Simulation summary

formula, space group, case, method, remark, result
Zr₂Ni₃Si, P6₃/mmc, "(101̄2) facet, spin polarization neglected", r2SCAN, -, surface energy 2.10 J m⁻²
barium calcium tungsten oxide (Ba₂CaWO₆), Fm3̄m, (110) facet, r2SCAN, -, surface energy 1.07 J m⁻²
barium magnesium orthosilicate (BaMgSiO₄), P6₃, -, r2SCAN, -, total magnetic moment per atom 0.00 μB per atom
Ba₂ZnTeO₆, Fm3̄m, -, r2SCAN, -, total magnetic moment per atom 0.00 μB per atom
NiOs₂O₆, P321, -, r2SCAN, -, compression modulus 255 GPa
ZrTa2C2, Immm, -, r2SCAN+rVV10, -, atomic volume 13.8 A^3/atom
NdZnGa₃, I4mm, -, r2SCAN, 4f moments left out, total magnetic moment per atom 0.00 μB per atom
bixbyite In2O3, Ia-3, interstitial Se, "the study of a defect (r2SCAN, against HSE06's band edges)", -, "defect formation energy (DFE) with EF at the center of the band gap, under defect-favoring growth conditions 2.68 eV; ΔEf of the interstitial (EF at mid-gap, μ of the pure element) 2.68 eV"
ZnBeO₂, Pna2₁, -, "r2SCAN+U, scaled to measurement", -, r2SCAN+U-derived photon energy of Mn(II) emission 2.27 eV
PdB₂₆N₂₇, P1, -, HSE06, -, calculated Eg 1.67 eV
Ba₆Mg₂₃, Fm3̄m, -, r2SCAN, -, atomic volume 30.4 A^3/atom
NiIrGe₂, Pmc2₁, -, r2SCAN, -, G-modulus 79 GPa; elastic modulus 205 GPa